A neutral missing Se atom (site 1 of 4) in trigonal TaMo3S4Se4 (P3m1, trigonal) (36-atom supercell) was studied in optB88-vdW, where its D(E) averaged from about 0.4 eV below to about 0.4 eV above EF equals 0.243 states/eV per atom.
An As dopant on a Si site (next to 3 Co and 6 Ti) in trigonal TiCoSi (P31m, trigonal) (1/9 substitution) was studied in PBE, where its D(E) averaged from about 0.4 eV below to about 0.4 eV above EF equals 0.766 states/eV per atom, its total magnetization of the cell equals 0.002 μB and its maximum local spin moment equals 0.000 μB.
In2Ga2PAs3 (Pmm2) was studied in r²SCAN, where its average volume per atom equals 24.8 Å^3/atom.
A Ge dopant on an As site (site 2 of 3) in monoclinic InAlPAs (Pm, monoclinic) (1/6 substitution) was studied in PBE, where its substitutional energy equals 1.58 eV.